Simulation summary

- 4H-SiC in P63mc, substitutional vanadium on the silicon site adjacent to hydrogen in an interstitial position, 4H polytype, charge -1, spin 1/2, on the hexagonal site of Si, about Cs symmetry, nucleus: Si with 4 C at 1.84 to 1.89 Å, 3.13 Å from the atom with the most spin, mean of 2 alike: DFT-HSE06 (remark: a mean over unlike nuclei or directions) spin-up minus spin-down electron count in the atom's Voronoi cell 0.006 electrons, spin-up minus spin-down s occupation in the atom's PAW sphere 0.002 electrons, Np↑ − Np↓ in the atom's PAW sphere 0.004 electrons
- monoclinic HfO2 in P21/c, substitutional nitrogen on the oxygen site adjacent to substitutional titanium on the hafnium site, charge +2, spin 1/2, on the O site with 3 Hf at a mean 2.08 Å, about C1 symmetry, nucleus: Hf with 7 O at 2.06 to 2.26 Å, 3.1 Å from the atom with the most spin: PBEsol on HSE06 geometries spin-up minus spin-down electron count in the atom's Voronoi cell 0.008 electrons